{"compound": "the reaction Ru(dmbd)(CO)3* → Ru(dmbd)(CO)2* + CO* on Ru(10-15) precovered with 11.8 H per nm²", "system": "1.69 nm² cell, dmbd: 2,3-dimethylbutadiene", "method": "optB88-vdW//rev-vdW-DF2", "remark": "the same calculation in rev-vdW-DF2 missed its lab check on clean surfaces' barriers; the clean surface was searched harder than the layer; it binds differently on the clean surface", "energy of the transition state less that on the clean surface, both relative to the gas [eV]": 2.27}
{"compound": "reaction Rh(EtCp)(chd)* + H* → Rh(chd)* + EtCpH* on Rh(211) precovered with 11.2 H per nm²", "system": "1.78 nm² cell, EtCpH: 1-ethylcyclopentadiene, chd: 1,3-cyclohexadiene", "method": "RPBE//rev-vdW-DF2", "remark": "the clean surface's value is doubtful; an earlier saddle may be higher; it binds differently on the clean surface; the clean surface's cell may differ in width", "energy of the transition state less that on the clean surface, both relative to the gas [eV]": -1.18}
{"compound": "the reaction Mo(PhEt)2* → Mo(PhEt)* + PhEt* on Mo(321) precovered with 0.6 PhEt per nm²", "system": "1.67 nm² cell, PhEt: ethylbenzene", "method": "optB88-vdW//rev-vdW-DF2", "remark": "the same calculation in rev-vdW-DF2 missed its lab check on clean surfaces' barriers", "energy of the transition state less that on the clean surface, both relative to the gas [eV]": 0.21}